[r2SCAN+rVV10] NH adsorbed on bare Ir(111), coverage 0.98 per nm², intact (remark: this method missed its lab check): adsorption energy E_ads (negative = exothermic) = -4.59 eV
[RPBE on rescaled r2SCAN geometries] IrAl (Pm-3m), free-standing 0.64 nm thick (110) film, 3 atomic layers, 300 K, current along [1-10] (remark: not checked against measurements): ballistic conductance per unit width at E − EF = -0.2 eV = 7.22 G₀/nm, ballistic conductance per unit width at E − EF = -0.1 eV = 7.22 G₀/nm, ballistic conductance per unit width at E − EF = +0.1 eV = 6.76 G₀/nm, ballistic conductance per unit width at E − EF = +0.2 eV = 6.87 G₀/nm
[transition-state theory on ωB97M-V//PBE0-D3(BJ)] gas-phase reaction SnMe3(OiPr) → SnMe3(OH) + propene (remark: not checked against measurements): log10 of the high-pressure-limit rate constant in s⁻¹ at 200 °C = -14.7, log10 of the high-pressure-limit rate constant in s⁻¹ at 300 °C = -9.7, log10 of the high-pressure-limit rate constant in s⁻¹ at 400 °C = -6.2
[HSE06 on r2SCAN geometries] amorphous In-Ga-Zn-O (In:Ga:Zn = 3:1:2), O atom (bonded to 2 Ga and 1 Zn; 2.70 Å from the defect) at an O vacancy (charge 0; the missing O was bonded to 1 In, 1 Ga and 2 Zn; nearest metals Ga at 1.7 Å, In at 1.9 Å, Zn at 2.4 Å, Zn at 2.9 Å and Zn at 2.9 Å) (remark: such values missed their lab check; a learned potential made the glass; includes a lasting rearrangement of the glass): ¹⁷O NMR quadrupolar coupling parameter C_Q = 4.59 MHz
[rev-vdW-DF2] subsurface C interstitial at the Al-terminated θ-CuAl2(001) surface, 1.4 C atoms/nm², lowest-energy site within 2.15 Å below the surface (remark: this method missed its lab check on pure metals): carbon absorption energy from CH4 gas with release of 2 H2 to the gas phase (positive = endothermic) = 2.54 eV, relative energy vs. surface C = 0.46 eV
[a collision-limit estimate on CCSD(T)//PBE0-D3(BJ)] gas-phase reaction HfCp2H2 → HfCp2H + H (remark: not checked against measurements): upper limit of log10 k∞ (k∞ in s⁻¹) at 200 °C = -17.5, upper limit of log10 k∞ (k∞ in s⁻¹) at 300 °C = -11.6, upper limit of log10 k∞ (k∞ in s⁻¹) at 400 °C = -7.4
[scalar-relativistic LDA] an isolated pair of neutral Ca and Os atoms, lowest electronic state found, relative to the separate atoms (remark: not checked against measurements; lacks spin-orbit coupling, which matters here): interaction energy ΔE_int at 1 Å = 131.7 eV, interaction energy ΔE_int at 1.1 Å = 79.91 eV, interaction energy ΔE_int at 1.2 Å = 48.00 eV, interaction energy ΔE_int at 1.3 Å = 27.90 eV, interaction energy ΔE_int at 1.4 Å = 15.27 eV, interaction energy ΔE_int at 1.5 Å = 7.517 eV
[r²SCAN] amorphous In-Ga mixed oxide with a molar In-to-Ga ratio of 1:1, O atom (bonded to 1 In and 2 Ga; 2.98 Å from the defect) at an O vacancy (charge 0; the missing O was bonded to 3 In and 1 Ga; nearest metals Ga at 1.8 Å, In at 1.8 Å, In at 2.2 Å, In at 2.5 Å and Ga at 3.3 Å) (remark: such values missed their lab check; a learned potential made the glass): ¹⁷O NMR quadrupolar coupling parameter C_Q = 5.81 MHz, electric field gradient asymmetry parameter = 0.15
[r2SCAN+rVV10] m-HfO2 (-101) slab in vacuum (P21/c, 8 cation layers), 5 H2O adsorbed on each surface per 35 Å² cell (remark: not checked against measurements; some molecules are loosely bound and turn easily; sensitive to the arrangement of H): out-of-plane distance between metal-ion layers 7 and 8, numbered from the termination with the higher vacuum level = 1.878 Å
[B2GP-PLYP-D3(BJ)//ωB97X-D3(BJ)] gaseous Rh(C5Me5), name: (pentamethylcyclopentadienyl)rhodium (remark: the singlet is spin-contaminated, so the true gap is probably about twice this): singlet–triplet splitting ΔEST (singlet minus triplet, no ZPE) = 0.22 eV
[LAK on r2SCAN geometries] a-InGaZnO4 cooled at a rate of 3 × 10¹² K/s, O atom (of a hydroxyl; neighbours Ga at 1.94 Å (which has 4 O), In at 2.29 Å (5 O), In at 2.59 Å (6 O); H at 0.976 Å; 0.98 Å from the defect) at an O vacancy holding two H (charge +2; as one H on metal and a hydroxyl; the missing O was bonded to 2 In, 1 Ga and 1 Zn; nearest metals Ga at 1.9 Å, Zn at 2.1 Å, In at 2.3 Å, In at 2.5 Å and Zn at 3.3 Å) (remark: such values missed their lab check; a learned potential made the glass; the sign means little, as η is near 1): ¹⁷O NMR quadrupolar coupling parameter C_Q = -5.88 MHz, electric field gradient asymmetry parameter = 0.79
[GGA-PBEsol] rock-salt MgO with 4 Be for Mg in 16 formula units, one quasi-random cell, (111) film at +2% biaxial strain, space group P1, pseudocubic axes a ≤ b ≤ c, single domain at 0 K and fixed strain (remark: not checked against measurements; for one orientation of the dopants; r2SCAN+rVV10 misses the rise in permittivity seen in real (Be,Mg)O films): out-of-plane differential permittivity averaged over fields from −1 to +1 MV/cm = 10.2, out-of-plane polarization change ΔP⊥ under an applied field of 1 MV/cm = 0.81 μC/cm², volumetric energy storage density (ESD) at 1 MV/cm applied across the film thickness = 0.41 J/cm³
[r2SCAN+rVV10] vacancy-compensated Pb-doped Pca2₁ HfO2, Pb on 3.12% of cation sites and vacancies on 1.56% of O sites, unstressed, one Hf31PbO63 SQS, uniform polarization inversion, SA-type oxygen displacement across the cation planes, Pbcm structure on the path (remark: not checked against measurements): barrier height for polarization switching = 158.3 meV per formula unit, energy of the switched state referenced to the as-built state, dopants staying on the same sites = 0.0 meV per formula unit, c-axis spontaneous polarization, half the polarization change on switching = 66.3 μC/cm²
[r2SCAN+rVV10] hydrogenated amorphous silicon carbonitride (a-SiCN:H, 39 at.% H, Si36N22C28H54 cell), reaction Si-H + HCl → Si-Cl + H2 of one molecule with one Si-H bond, at one 1.5 Å bond picked for a low product, with the attacked Si bonded to 1 H, 1 N and 2 C, and the leaving H to 1 Si, at the transition state (remark: the glass is a bond-switching model): imaginary frequency (rest of the glass fixed) = 525 cm-1, separation between the Si under attack and the departing H = 1.84 Å, Si–Cl distance (attacked atom to the molecule's Cl) = 3.06 Å, Cl(molecule)–H(transferred) distance = 1.86 Å, separation between the leaving and transferred hydrogen atoms = 0.83 Å
[scalar-relativistic r2SCAN] an isolated pair of neutral Mg and Kr atoms, lowest electronic state found, the interaction energy over the bare nuclei's repulsion (remark: not checked against measurements): screening function of the repulsive pair potential at 1.1 Å = 0.0111, screening function of the repulsive pair potential at 1.2 Å = 0.00862, screening function of the repulsive pair potential at 1.3 Å = 0.00665, screening function of the repulsive pair potential at 1.4 Å = 0.00507, screening function of the repulsive pair potential at 1.5 Å = 0.00384, screening function of the repulsive pair potential at 1.6 Å = 0.00290
[ωB97X-D3(BJ)] protonolysis reaction MoO2F2(g) + HCl(g) → MoO2ClF(g) + HF(g): R_Mo–F (reacting bond in reactant 1) = 1.84 Å, Mayer bond order of the first reactant's reacting molybdenum–fluorine bond = 0.82, Hirshfeld atomic charge on molybdenum in reactant 1 = 1.10 e, separation between the H and Cl atoms of the second reactant's reacting bond = 1.28 Å, Mayer bond order (MBO) of the reactive H–Cl bond in the second reactant = 0.99